Simulation summary

formula	symmetry	system	theory	result
Ta$_2$TiAl$_9$	Fmmm	-	MACE-MPA-0 (machine-learned potential)	lowest q = 0 optical phonon frequency ν$_{opt}$ (minus sign if imaginary) 88.13 cm-1
wurtzite GaSb	P63mc	+1% biaxial strain in the (0001) plane, other dimensions held	PBEsol	lowest q = 0 optical phonon frequency ν$_{opt}$ (minus sign if imaginary) 38.69 cm-1
YCoGa5	P4/mmm	at 1.5 GPa	r2SCAN	lowest q = 0 optical phonon frequency ν$_{opt}$ (minus sign if imaginary) 89.40 cm-1
BiSbSe$_2$Te	-	nanosheet, +0.75% equibiaxial in-plane strain	LDA	lowest q = 0 optical phonon frequency ν$_{opt}$ (minus sign if imaginary) 48.55 cm-1
wurtzite cadmium selenide	P6$_3$mc	+2% strain applied along the [0001] axis	PET-OMat-S (machine-learned potential)	lowest q = 0 optical phonon frequency ν$_{opt}$ (minus sign if imaginary) 37.65 cm-1
ordered PbSr$_{0.5}$Ca$_{0.5}$Ti$_2$O$_6$	I4/mmm	-	LDA	lowest q = 0 optical phonon frequency ν$_{opt}$ (minus sign if imaginary) -130.5 cm-1
MgIn$_2$HfO$_6$	P$\bar{3}$m1	+0.75% strain applied along the [11$\bar{2}$0] axis	r2SCAN	lowest q = 0 optical phonon frequency ν$_{opt}$ (minus sign if imaginary) 66.45 cm-1; ⟨ε$_∞$⟩ 4.349; mean long-wavelength refractive index 2.085
ScPb$_2$TaO$_6$	Amm2	+2% (001) biaxial strain	PBE	lowest q = 0 optical phonon frequency ν$_{opt}$ (minus sign if imaginary) 34.40 cm-1